Computed values

* SrPt3Ag2 [P6/mmm, #191]: MS2 (remark: doubtful: it includes the strain energy of another functional's geometry) formation energy from the elements -0.36 eV/atom
* Ga5PSb4 [R3m, #160]: r2SCAN+SOC formation energy from the elements -0.24 eV/atom
* TaMo2 [P4/mmm, #123]: MS2 formation energy from the elements -0.15 eV/atom
* HfVSnS6 [R3, #146]: r2SCAN (remark: doubtful: it includes the strain energy of another functional's geometry) formation energy from the elements -1.00 eV/atom
* BaCaCu2Ga2 [P-3m1, #164]: r2SCAN formation energy from the elements -0.29 eV/atom
* LaBiAl2O6 [I4mm, #107]: PBEsol formation energy from the elements -2.77 eV/atom
* B2 VRu: HSE06 formation energy from the elements -0.34 eV/atom
* Fe3CoNi [Cmcm, #63]: PET-OMat-S (machine-learned potential) formation energy from the elements 0.02 eV/atom
* Ag2HfZn3 [P4/mmm, #123]: PBEsol formation energy from the elements -0.12 eV/atom
* Ba2Ag2Bi2Se5S [Pm]: HSE06 formation energy from the elements -0.99 eV/atom
* Ti3Nb3Si4 [Amm2]: GAM (remark: doubtful: it includes the strain energy of another functional's geometry) formation energy from the elements -1.05 eV/atom
* In4NSbPAs [Cm, #8]: HSE06 formation energy from the elements -0.07 eV/atom
* WC2 [R-3m, #166]: PBEsol formation energy from the elements 1.11 eV/atom
* ScSbV2O8 [P2, #3]: HSE06 formation energy from the elements -2.41 eV/atom
* SnSiGe3 [C2/m, #12]: LDA (remark: doubtful: it includes the strain energy of another functional's geometry) formation energy from the elements 0.04 eV/atom
* Zr2MoRh [Fm-3m]: mBEEF formation energy from the elements -0.51 eV/atom
* Hf2GaN [P63/mmc, #194]: PET-OMat-S (machine-learned potential) formation energy from the elements -1.15 eV/atom
* Lu3Sc3TaO12 [R3, #146]: PBEsol formation energy from the elements -3.38 eV/atom
* La2In3Ge [Pmm2, #25]: r2SCAN+SOC formation energy from the elements -0.67 eV/atom
* Ge3S2Se4 [P-3m1, #164]: LDA (remark: doubtful: it includes the strain energy of another functional's geometry) formation energy from the elements -0.19 eV/atom
* Ga3AlN3P [P3m1, #156]: r2SCAN formation energy from the elements -0.51 eV/atom
* YTiRh2 [P4/mmm, #123]: HSE06 formation energy from the elements -0.95 eV/atom
* BaTaN2 [R-3m]: RPA@r2SCAN formation energy from the elements -0.95 eV/atom
* corundum-type Ir2O3: LDA formation energy from the elements -0.66 eV/atom